## inverse perovskite Rb3AuO
DFT-HSE06 results
computed band gap: 1.03 eV

## orthorhombic Cu4Mn3FeIn8O20 [Pmm2, #25]
DFT-r2SCAN results
crystallographic density Dx: 6.29 g/cm3
decomposition energy (negative if stable): 20 meV atom⁻¹
crystal binding energy relative to isolated atoms: 4.60 eV per atom

## trigonal zinc scandium sulfide (Zn2Sc2S5) [P-3m1, #164]
r²SCAN+rVV10 results
computed band gap: 1.55 eV

## monoclinic gold aluminum silicide (Au2Al3Si5) [P2/c, #13]
DFT-r2SCAN results
E_f: -0.15 eV per atom

## trigonal intermetallic ScMnInBi3 [P3m1, #156]
PET-OMat, harmonic, on a structure that the potential relaxed and DFT didn't results
lowest Γ-point optical phonon frequency from a machine-learned potential (negative if imaginary): 5 1/cm
MLIP highest zone-center phonon frequency without the non-analytical correction: 246 1/cm
lowest phonon frequency at cell-doubling wavevectors from a machine-learning potential (negative if imaginary): -37 1/cm
most negative phonon frequency (MLIP, 0 if no imaginary modes): -37 1/cm
MLIP maximum phonon frequency: 246 1/cm

## Bi2CrS4 [P21/m]
r²SCAN+rVV10 results
computed band gap: 0.00 eV

## SiO [Pnma]
r²SCAN+rVV10 results
crystallographic density Dx: 2.35 g/cm3
crystal binding energy relative to isolated atoms: 5.79 eV per atom
total DOS at the Fermi energy: 0.005 per eV per atom
expt.: SiO (phase not stated): density = 2.15 g/cm³

## monoclinic cobalt scandium zirconium oxide (CoScZrO5) [P2_1/c, #14]
r²SCAN+U results
E_f: -3.01 eV per atom

## triclinic francium tungsten chloride (FrWCl7) [P1, #1]
DFT-r2SCAN results
mean atomic volume: 34.0 Å³/atom

## tetragonal intermetallic V6ZnIn (102) [P4/mmm, #123]
DFT-r2SCAN results
WF: 3.77 eV

## orthorhombic SrMnGeO5 [P2_12_12_1, #19]
r²SCAN+U results
crystallographic density Dx: 4.50 g/cm3
decomposition energy (negative if stable): 221 meV atom⁻¹

## hexagonal TlFeO(CO3) [P6_3/m, #176]
r²SCAN+U results
magnetization M: 0.00 Bohr magnetons per atom

## orthorhombic strontium lutetium oxide (Sr2Lu2O5) [Pbam, #55]
DFT-r2SCAN results
computed band gap: 3.59 eV

## orthorhombic calcium titanium oxide (Ca3TiO5) [Pnma, #62]
DFT-r2SCAN results
mean atomic volume: 13.5 Å³/atom

## monoclinic niobium oxide (Nb2O3) [C2/c, #15]
DFT-r2SCAN results
mean atomic volume: 11.3 Å³/atom

## tetragonal manganese platinum arsenide (Mn3PtAs2) [I-42d, #122]
DFT-r2SCAN results
mean atomic volume: 17.1 Å³/atom